Q: What does DFT (r2SCAN) give for monoclinic CoNiB2 (Pm, monoclinic)?
A: The density of states within about 0.4 eV of the Fermi level is 0.446 states/eV per atom and the energy of mixing from NiB and CoB in the Cmcm structure is 6.734 meV/atom.